Calculated properties

crystal	space group	theory	result
FrH	Fm-3m	r²SCAN	E_f -0.19 eV atom⁻¹
NaC3	P-3m1	r²SCAN+rVV10	net magnetic moment μ 0.00 μB/atom
Ca1 N5 Nb1 O1 Ta2	P3₁	HSE	E_f -1.39 eV atom⁻¹
(0001) La1 Si1 Te3 surface	R3̄	r²SCAN	γ_surf 0.03 J m⁻²